Calculated properties

crystal & symmetry & case & functional & energy relative to the unstrained structure [meV atom⁻¹] & mean in-plane normal stress in the tension-positive convention [GPa] \\
\hline
SnHfSiO6 & P2 & under biaxial strain of -1% in the (001) plane & MACE-MPA-0 (machine-learned potential) & 1.132 & -0.889 \\